{"compound": "monoclinic NbWS₂Te₂", "space_group": "Cm", "system": "two-dimensional structure, 1 layer thick", "method": "r2SCAN+D3(BJ)-ATM", "cleavage energy [J/m²]": 0.3}
{"compound": "Zr2TaTe6", "space_group": "C2/m", "system": "sheet, 1 layer", "method": "r2SCAN+D3(BJ)", "cleavage energy [J/m²]": 0.4}
{"compound": "monoclinic InGaSe₃", "space_group": "P2₁/m", "system": "two-dimensional structure, 3 ML", "method": "PET-OMAD-S+D3(BJ) (machine-learned potential)", "cleavage energy [J/m²]": 0.2}
{"compound": "hexagonal PbAt₂", "space_group": "P6₃mc", "system": "two-dimensional structure, 2 ML", "method": "rVV10", "cleavage energy [J/m²]": 0.3}
{"compound": "monoclinic ordered WS₁.₅Te₀.₅", "space_group": "P2/m", "system": "two-dimensional structure, 2 ML", "method": "rVV10", "cleavage energy [J/m²]": 0.5}
{"compound": "BaSbSe2F", "space_group": "P21/c", "system": "sheet, 1 layer", "method": "rVV10", "cleavage energy [J/m²]": 0.4}
{"compound": "tolbachite (CuCl₂)", "system": "two-dimensional structure, 1 layer thick", "method": "r2SCAN+D3(BJ)", "cleavage energy [J/m²]": 0.2}
{"compound": "CdSn2I6", "space_group": "C2/m", "system": "sheet, 2 layers", "method": "r2SCAN+D3(BJ)-ATM", "cleavage energy [J/m²]": 0.2}